First-principles data

Crystal  Symmetry  Theory  net magnetization [μB per atom]
rhombohedral Zr3Co8Ni  R3m, No. 160  DFT-r2SCAN  0.85
Sc6RuGe2  P-62m  DFT-r2SCAN  0.09
BaNbF6  C2/m  DFT-r2SCAN  0.12
YbUTe4  Imm2  r²SCAN+rVV10  0.00
tetragonal CrPdAl2  P4/mmm, No. 123  DFT-r2SCAN  0.00
tetragonal MoFeNi2  I4/mmm, No. 139  DFT-r2SCAN  0.43
orthorhombic MgTiZnGa  Pmmm, No. 47  DFT-r2SCAN  0.00
tetragonal WNi4Pd3  I4/mmm, No. 139  DFT-r2SCAN  0.00
Fe2TiO5  C2/c  r²SCAN+U  0.00
monoclinic K4AgPu3S8  C2/m, No. 12  r²SCAN+rVV10  0.81
orthorhombic NbCo2Ir  Cmcm, No. 63  DFT-r2SCAN  0.00
monoclinic BaCa2  C2/m, No. 12  DFT-r2SCAN  0.03
rhombohedral NaBi2FeO6  R3, No. 146  r²SCAN+U  0.00
triclinic KPuSn2F8  P-1, No. 2  DFT-r2SCAN  0.42
NiCoSe4  C2/m  r²SCAN+rVV10  0.00
monoclinic Mn(O2)2  P2/m, No. 10  DFT-r2SCAN  0.60
SrRhPdSnSb  P4/nmm  DFT-r2SCAN  0.00
Na4NiRhO6  C2  r²SCAN+U  0.08
trigonal K3NaFe2O8  P-3m1, No. 164  r²SCAN+U  0.00
monoclinic Ga2VBr8  C2/m, No. 12  r²SCAN+U+rVV10  0.00
orthorhombic FrCoS2  Immm, No. 71  r²SCAN+rVV10  0.15
W2NiIr9  P4/mmm  DFT-r2SCAN  0.00
ReTe2Cl12  P-1  r²SCAN+rVV10  0.00
tetragonal PdInTeO6  P4_2nm, No. 102  DFT-r2SCAN  0.11